Si dangling bond backed by three C near the nitrided SiO2/4H-SiC interface on the polar faces, 0.7 Å into the 4H-SiC from interface 1, the Si face, (0001), of 4H-SiC against nitrided SiO2, total charge +1, reaction: Si-H → bare Si + H on a nearby anion | HISS (remark: one path at one site in one model; the same calculation in HSE06 missed its lab check) | energy of the transition state relative to the neutral passivated site alone and a hole at the valence edge of 4H-SiC 1.29 eV | energy of the final state relative to the neutral passivated site alone and a hole at the valence edge of 4H-SiC 0.13 eV